Computed values

When an In atom (with a share of the trapped electrons; neighbours O at 2.08, 2.16, 2.16 and 2.51 Å; nearest metal Ga at 2.71 Å; 1.9 Å from the defect) at an O vacancy (charge 0; the missing O was bonded to 2 In and 2 Ga; nearest metals In at 1.9 Å, Ga at 1.9 Å, Ga at 2.4 Å, In at 2.4 Å and In at 3.6 Å) in amorphous In-Ga-Zn-O (In:Ga:Zn = 2:3:1) is calculated with r2SCAN ΔSCF (remark: not checked against measurements; a learned potential made the glass), the core-level In 3d binding-energy shift (relative to its element's mean in the defect-free film) is -0.64 eV.

We ran harmonic transition-state theory on RPBE//rev-vdW-DF2 on the reaction Al(CH3CH(CH2)CH3)(dmap)* → Al(dmap)* + CH3CH(CH2)CH3* on Al-terminated NiAl(100) (dmap: 1-dimethylamino-2-propoxide) (remark: the saddle has no imaginary mode on a rigid slab) and found that its log10 of the forward rate constant in s⁻¹ (200 °C) is 5.1, its log10 of the forward rate constant in s⁻¹ (300 °C) is 6.4, its log10 of the forward rate constant in s⁻¹ (400 °C) is 7.2 and its log10 of the backward rate constant in s⁻¹ (300 °C, per site at unit coverages) is 2.2.

We ran harmonic transition-state theory on optB88-vdW//rev-vdW-DF2 on the reaction C<sub>2</sub>H<sub>4</sub>* + O* → CH<sub>2</sub>CH* + OH* on the Rh(100) surface (remark: the same calculation in rev-vdW-DF2 missed its lab check on barriers) and found that its log10 of the forward rate constant in s⁻¹ (200 °C, per site at unit coverages) is 1.0, its log10 of the forward rate constant in s⁻¹ (300 °C, per site at unit coverages) is 2.9, its log10 of the forward rate constant in s⁻¹ (400 °C, per site at unit coverages) is 4.2 and its log10 of the backward rate constant in s⁻¹ (300 °C, per site at unit coverages) is 2.2.

When Sc on Si's site next to a vacancy of C in 4H-SiC (P63mc) (on the hexagonal site of C and the quasi-cubic site of Si, net spin 0 μB at charge +1 and 1 μB at charge 0) is calculated with r2SCAN (remark: this method missed its lab check), the transition level above valence band (+1/0) is 1.14 eV and the transition level below conduction band (+1/0) is 1.47 eV.

We ran binary-encounter-Bethe (BEB) theory on G0W0 levels//ωB97X-D3(BJ) on gaseous SnF4(thf) (name: tetrafluoro(tetrahydrofuran)tin) (remark: not checked against measurements) and found that its total electron-impact ionization cross section at 200 eV is 16.3 Å², its total electron-impact ionization cross section at 500 eV is 10.2 Å² and its total electron-impact ionization cross section at 1000 eV is 6.37 Å².

We ran B3LYP-D4/C-PCM on the first intermediate in the aqueous cleavage of the Si-Ge bond of Si(GeH3)(SiH3)(OH)-GeH3 (a cluster model of SiGe) by OH⁻ (3 further explicit waters, etchant at 1 mol/L, associative path; at this point: adduct) and found that its Si-Ge distance (bond to the leaving group) is 2.627 Å.

We ran r2SCAN on oxygen vacancy with incorporated nitrogen near the interface between amorphous ZrO<sub>2</sub> and the amorphous Al<sub>2</sub>O<sub>3</sub> beneath it (at a depth of 0.1 Å in amorphous Al<sub>2</sub>O<sub>3</sub> from interface 1) (remark: one site in one model; the defect moves or rebonds away from this site; a lower structure may be missing; includes a wider rearrangement of the stack; not checked against measurements) and found that its passivation reaction energy (negative if exothermic) exchanging atoms with N2 molecules (Fermi level at mid-gap of amorphous ZrO2) is 1.97 eV and its passivation reaction energy (negative if exothermic) from NH3, releasing 3/2 H2 (Fermi level at mid-gap of amorphous ZrO2) is 2.96 eV.

When the first intermediate in the aqueous cleavage of the Si-P bond of Si(OH)3-PH2 (a cluster model of phosphorus-doped silicon) by F⁻ (3 further explicit waters, etchant at 1 mol/L, associative path; at this point: adduct) is calculated with B3LYP-D4/C-PCM, the Si-P distance (bond to the leaving group) is 2.287 Å, the Si-F distance (new bond) is 1.764 Å and the angle between the new bond and the bond to the leaving group is 88 degrees.

When the Be–Si complex (Be<sub>B</sub>–Si<sub>B</sub>) in BN (F-43m) (q = 0, point group Cs) is calculated with RPBE at r2SCAN's lattice, the mean distance from Si to 4 N neighbours (for the defect's Si) is 1.684 Å and the mean distance from Be to 4 N neighbours (for the defect's Be) is 1.644 Å.

When the H–vacancy complex (H<sub>i</sub>–V<sub>Ti</sub>) in TiSi<sub>2</sub> (Cmcm) is calculated with LAK + defect scattering theory (remark: not checked against measurements; another form may be the real one), the residual resistivity in the dilute limit (averaged over directions) is 76.6 μΩ cm per at.%.

When the surface reaction CH<sub>3</sub>OH* → CH<sub>3</sub>* + OH* on the (0001) facet of Ru precovered with 0.6 p-cymene nm⁻² (1.59 nm² cell, cymene: p-cymene) is calculated with optB88-vdW//rev-vdW-DF2 (remark: the same calculation in rev-vdW-DF2 missed its lab check on clean surfaces' barriers; the clean surface's cell may differ in width), the energy of the transition state less that on the clean surface, both relative to the gas is 0.14 eV.

We ran rev-vdW-DF2 on the band of the rock of CH2 bonded to C and two Mo (mixed with the twist of CH2 bonded to C and two Mo; one mode per cell) at the reacting site after the step Et* → CH2=CH2* + H* (earlier: Et is adsorbed alone) on bare Mo(110) (1.1 nm² cell) (remark: not checked against measurements; the product may have lower forms) and found that its infrared intensity (per cell, field normal to the surface) is 0.1 km/mol.

When Sc(N(CH3)2)3 adsorbed on Al/Sc-terminated Al3Sc(111) precovered with 5.4 C2H5 per nm² (cell cross-section 2.03 nm^2) is calculated with RPBE//rev-vdW-DF2 (remark: a rough estimate, and no saddle; the path's top lies elsewhere), the energy to press the molecule through the layer, relative to the gas is 4.93 eV.

When the ligand transfer F* + BCl3 → Cl* + BFCl2, which hands Cl to a top Ga atom (originally bonded to 5 F; already with 2 Cl in place of as many F) on 5-fold site on the GaF<sub>3</sub>(01-12) surface (2.01 nm^2 surface supercell) is calculated with HSE06-D3(BJ)//r2SCAN+rVV10 (remark: r2SCAN+rVV10 missed its lab check on barriers; a higher saddle may lie on the way; other bonds change too), the activation barrier (from the adsorbed state) is 1.85 eV and the overall barrier (largest rise from any state to a later one, desorption included) is 1.85 eV.

When an O atom (bonded to 4 In at 2.12 to 2.36 Å) in amorphous In-Ga-O with In:Ga = 2:1 (defect-free quenched configuration #7) is calculated with r2SCAN (remark: such values missed their lab check; a learned potential made the glass), the quadrupole coupling C_Q of ¹⁷O is 2.50 MHz and the field-gradient asymmetry η is 0.75.

We ran r2SCAN on Br substituting for F (Br<sub>F</sub>) in α-AlF<sub>3</sub> and found that its unpaired electrons (charge +3) is 1, its unpaired electrons (charge +2) is 0.0, its unpaired electrons (charge +1) is 1, its unpaired electrons (charge 0) is 0.0, its local moment on the Br atom (charge +3, in its PAW sphere) is 0.56 μB and its local moment on the Br atom (charge +1, in its PAW sphere) is 0.61 μB.

We ran r2SCAN on Ni on La's site in hexagonal La2O3 (P-3m1) (net spin 3 μB at charge 0 and 2 μB at charge -1) (remark: the host also self-traps holes; such energies were too low in their lab check) and found that its vertical emission energy if radiative (hole capture at charge -1) is 0.34 eV and its vertical photoionization energy (hole release from charge 0) is 2.53 eV.

When a Zn atom (bonded to 4 O; 3.08 Å from the defect) at an O vacancy holding one H (charge -1; as H on metal; the missing O was bonded to 1 In and 3 Zn; nearest metals Zn at 1.6 Å, Zn at 1.9 Å, In at 2.1 Å, Zn at 2.5 Å and Zn at 3.1 Å) in amorphous In-Zn oxide (In:Zn = 1:5) is calculated with r2SCAN (remark: not checked against measurements; a learned potential made the glass; it may ionize in a larger cell; metals trap two of the electrons, and in HSE06 such forms are almost never as stable as charge +1; without the cell's charged background, about 0.2 eV higher per unit of positive charge; with the core hole its sign may differ), the initial-state Zn 1s binding-energy shift (relative to its element's mean in the defect-free film) is 0.11 eV and the initial-state Zn 1s binding-energy shift (relative to the same atom without the defect) is -0.04 eV.

We ran r2SCAN on r2SCAN+rVV10 geometries on an O atom (in C3NiO3; bonded to C) of the adsorbed product of the step Ni(CO)4 → Ni(CO)3* + CO* on clean (110) surface of tungsten (surface coverage 0.88 nm⁻²) (remark: the product may have lower forms; a charge-transfer final state, so the main line may lie higher) and found that its Bader charge of O (with the core hole, counting its charge) is -0.72 e and its adsorbate's gain of Bader electrons with the core hole (which overstates the charge transfer) is 0.91.

When the reaction Ir(cod)(Cp)* + O* → Ir(cyclo[CCH2CH2CHCHCH2CH2CH])(Cp)* + OH* on Ir(211) (cod: 1,5-cyclooctadiene) is calculated with optB88-vdW//rev-vdW-DF2 (remark: the same calculation in rev-vdW-DF2 missed its lab check; an adsorbate's ring lies on the surface, and has nearly left its metal; the barrier may be far too high, as the path may not begin at the reactant's lowest pose), the activation barrier from the separately adsorbed reactants is 2.43 eV.

When Li on Ga's site next to Sc on Ga's site in wurtzite GaN (P63mc) (charge 0, spin 1, about Cs symmetry) is calculated with PBEsol on HSE06 geometries, the net spin on all the Ga atoms is 0.00 electrons, the net spin on all the Li atoms is 0.04 electrons, the net spin on all the N atoms is 1.94 electrons and the net spin on all the Sc atoms is 0.02 electrons.

When the reaction Zr* + F* + HCl(g) → ZrCl* + HF(g) at a top Zr atom (originally bonded to 6 F; already out on the surface, 6.4 Å from its lattice site) on fluorinated (-111) surface of monoclinic ZrO<sub>2</sub> with 18.0 F atoms per nm² (rebuilt surface geometry, in-plane cell area 1.33 nm²) is calculated with ωB97M-V//r2SCAN+rVV10 (remark: not checked against measurements; the surface has many rebuilt forms, and lower ones may exist; the surface is metastable, as it has a lower form), the reaction energy of the ligand's uptake is 0.23 eV.

When a freestanding 1.28 nm thick membrane with (0001) surface orientation, made of WC (P-6m2) (9 atomic layers thick, W-terminated top and bottom, top side covered with 6.8 ordered N adatoms per nm²) is calculated with r2SCAN, the relaxed interlayer spacing (layers 1 and 2 from the top) is 1.430 Å, the relaxed interlayer spacing (layers 2 and 3 from the top) is 1.410 Å and the relaxed interlayer spacing (layers 3 and 4 from the top) is 1.428 Å.

We ran DD-r2SCAN on Au substituting for Ti (Au<sub>Ti</sub>) in antiferrodistortive SrTiO<sub>3</sub> (N↑ − N↓ equivalent to 1 μB at q = 0 and 0 μB at q = -1) (remark: one charge is never the lowest (negative U); depends on the cell's size; may include a distortion of the host itself) and found that its transition level above valence band (0/-1) is 2.05 eV and its transition level below conduction band (0/-1) is 1.70 eV.

When Ag at the coincidence interface of Cu(111) with W(110) (most stable site, one solute atom per 1.11 nm², matched at 10:8 surface cells, rotated by 5.3°, W strained by -0.3% and -2.3%) is calculated with r2SCAN (remark: an idealized interface, with no sites tried inside the W), the shortest Ag-Cu distance from the solute is 2.57 Å, the Bader charge of the Ag solute is -0.17 e and the Voronoi volume of the Ag solute is 12.5 Å³.

We ran HSE06 on the Ga–vacancy complex (Ga<sub>Mg</sub>–V<sub>O</sub>) in MgO (Fm-3m) (minimum-energy configuration at every charge state) (remark: not checked against measurements) and found that its lowest principal value of the elastic dipole (positive if it expands the crystal) (charge -1, Fermi level at the valence band top) is 13.2 eV, its middle principal value of the elastic dipole (positive if it expands the crystal) (charge -1, Fermi level at the valence band top) is 16.2 eV and its highest principal value of the elastic dipole (positive if it expands the crystal) (charge -1, Fermi level at the valence band top) is 16.2 eV.

We ran PW6B95-D3(BJ)//ωB97X-D3(BJ) on gaseous Co(SiCl3)(acac) (acac: acetylacetonate) and found that its energy of the doublet relative to the quartet is 28.0 kJ/mol.

We ran HSE06 on Li substituting for Al (Li<sub>Al</sub>) in sapphire (Al<sub>2</sub>O<sub>3</sub>) (charge -1, spin 1/2, about C1 symmetry, nucleus: O with 3 Al at 1.79 to 1.90 Å and 1 Li at 1.90 Å, 2.95 Å from the atom with the most spin) and found that its net p spin on the atom (in its PAW sphere) is 0.017 electrons.

When oxygen vacancy with incorporated hydrogen near the interface between amorphous HfO<sub>2</sub> and the amorphous In<sub>2</sub>O<sub>3</sub> beneath it (at a depth of 0.0 Å in amorphous HfO<sub>2</sub> from interface 1) is calculated with HSE06 (remark: one site in one model; the defect moves or rebonds away from this site; a lower structure may be missing; the passivant doesn't stay bonded at the defect; its depth differs with its charge; not checked against measurements), the binding energy (positive if bound) relative to a free H atom (Fermi level at the VBM of amorphous In2O3) is 5.22 eV, the binding energy (positive if bound) relative to a free H atom (Fermi level at mid-gap of amorphous In2O3) is 4.20 eV and the binding energy (positive if bound) relative to a free H atom (Fermi level at the CBM of amorphous In2O3) is 3.18 eV.

When aqueous H<sub>2</sub>O<sub>2</sub>/NH<sub>3</sub> oxidation of the Si-H bond, with SiH<sub>2</sub>(SiH<sub>3</sub>)-H as a cluster model of silicon (3 additional explicit waters, 1 M preassociated etchant, alternative (not the lowest) path, one-step oxidation) is calculated with DLPNO-CCSD(T)/CBS//B3LYP-D4 plus ωB97M-V/SMD solvation (remark: this method missed its lab check), the Gibbs energy barrier at 25 °C (largest rise from the reactants or any minimum reached first) is 102.6 kJ/mol.

We ran r2SCAN-D4/SMD//B3LYP-D4 on OH⁻-mediated Sn–O bond scission in the SnO<sub>2</sub> model cluster Sn(OH)F<sub>2</sub>-OSn(OH)<sub>3</sub> in water (1 M etchant, +3 explicit H2O, hydrolytic cleavage) (remark: this method missed its lab check; the change with temperature is unreliable; the metal has fewer neighbors than in many solids, so may react far more easily than its film; the metal may hold too few waters; ωB97M-V's barriers on metals are below measured ones; forms with a further bridge, which can be much lower, were left out) and found that its log10 of the Eyring rate per bond in s⁻¹ (80 °C, 1 mol/L of etchant) is 4.4.

When the reaction Ni(EtCp)2* → Ni(EtCp)* + (EtCp)* on Ni/Si-terminated NiSi(111) precovered with 3.9 I per nm² (cell cross-section 1.54 nm^2) is calculated with rev-vdW-DF2 (remark: the barrier may be too high, as the path starts above the reactants' lowest state), the Ni-C distance in the transition state (breaking bond) is 2.91 Å, the magnitude of the transition state's imaginary frequency (rigid slab) is 56 cm-1, the net Bader charge on the adsorbate in the transition state is -1.46 e and the zero-point correction to the forward barrier is -0.06 eV.